Simulation summary

With ωB97M-V//ωB97X-D3(BJ), we obtain for the gas-phase dissociation CF2ClI⁻ → CFClI⁻ + F (remark: not checked against measurements) an E_diss at 0 K of 3.95 eV.